Simulation summary

According to r2SCAN+rVV10, La<sub>3</sub>Sc<sub>2</sub>Se<sub>7</sub> (C2/m) has a principal EFG component V<sub>zz</sub> at the Sc site of -2.08 ×10²¹ V/m², an EFG asymmetry parameter η at the Sc site of 0.01, a size of the Sc NMR quadrupolar coupling C<sub>Q</sub> of 11.1 MHz and a highest zero-field quadrupole resonance frequency of the Sc nuclei of 2.37 MHz.
At the r²SCAN level, V<sub>3</sub>AlB<sub>4</sub> (Pmmm) shows a principal EFG component V<sub>zz</sub> at the Al site of -0.59 ×10²¹ V/m², an EFG asymmetry parameter η at the Al site of 0.22, a size of the Al NMR quadrupolar coupling C<sub>Q</sub> of 2.11 MHz and a highest zero-field quadrupole resonance frequency of the Al nuclei of 0.627 MHz.